ordered LiTa₀.₅Nb₀.₅O₃ (R3, no. 146) by HSE03 (remark: doubtful: it includes the strain energy of another functional's geometry) => E_mix (ref. LiTaO₃ and LiNbO₃, both R3c) 2.119 meV per atom